Simulation summary

Within ωB97X-D3(BJ), the metathesis reaction InHCl2 + SiH4 → InH2Cl + SiH3Cl in the gas phase is found to have a length of the reacting In–Cl bond in the first reactant of 2.30 Å, a first-reactant Mayer bond order for the In–Cl bond that undergoes reaction of 1.02, a first reactant's Hirshfeld charge on indium of 0.62 e, an internuclear distance of the reacting Si–H bond in the second reactant of 1.48 Å, a Mayer bond order (MBO) of the reactive Si–H bond in the second reactant of 0.96 and a charge on the silicon centre in the second reactant by Hirshfeld partitioning of 0.29 e.
the abstraction reaction InCl3 + GeH3 → InCl2 + GeH3Cl in the gas phase was studied in ωB97X-D3(BJ), where its length of the reacting In–Cl bond in the first reactant equals 2.28 Å, its first-reactant Mayer bond order for the In–Cl bond that undergoes reaction equals 1.06 and its first reactant's Hirshfeld charge on indium equals 0.67 e.
an intermediate in the gas-phase exchange of ligands between ScCl3 and In(CH3)3 to give Sc(CH3)Cl2 and In(CH3)2Cl (singlet spin state, old bonds retained alongside the new) was studied in ωB97X-D3(BJ), where its indium–chlorine distance for the bond that the reaction forms equals 2.63 Å and its Mayer bond index of the In-Cl bond that the reaction creates equals 0.31.
Within ωB97X-D3(BJ), the gas-phase reaction between InCl3 and GeH2 yielding the insertion product In(GeH2Cl)Cl2 is found to have a r_In–Cl (broken bond, product geometry) of 3.68 Å, a Mayer bond index for the cleaved In-Cl bond in the product of 0.06, a r_In–Ge (new bond, product geometry) of 2.55 Å, a Mayer's bond order for the new indium-germanium bond in the reaction product of 0.88, a r_Ge–Cl (new bond, product geometry) of 2.16 Å and a Mayer's bond order for the new germanium-chlorine bond in the reaction product of 1.00.
Within ωB97X-D3(BJ), the saddle point for the gas-phase InCl3 + CH3SH → In(CH3S)Cl2 + HCl protonolysis reaction (reaction path with spin multiplicity 1) is found to have a breaking indium–chlorine bond distance of 2.65 Å, a Mayer bond order for the In-Cl bond being cleaved of 0.43, a breaking hydrogen–sulfur bond distance of 1.85 Å, a Mayer bond order for the H-S bond being cleaved of 0.30, a forming In–S bond length of 2.42 Å and a Mayer bond order of the incipient In···S bond of 0.83.